Computed values

r2SCAN predicts that IrRh2NiAl4 (space group No. 38) has a unit cell dimension a of 4.210 Å, a lattice constant b of 5.855 Å, a length of lattice vector c of 8.435 Å, a crystal density of 9.018 g/cm^3, an average distance from each atom to its closest neighbor of 2.551 Å and a mean interatomic distance between iridium and its 8 nearest neighbouring atoms of 2.569 Å.
r2SCAN+rVV10 gives the (100) surface of Sc2Au2Zn3 (space group C2/m) (8.8 Å film) a surface energy σ of 1.61 J/m^2.